Simulation summary

CrMoPd8 (P4/m) / r2SCAN (remark: not the ground state) / E_form -0.10 eV/atom
orthorhombic KRbCs2I4 (Cmmm) / LDA / E_form -2.03 eV/atom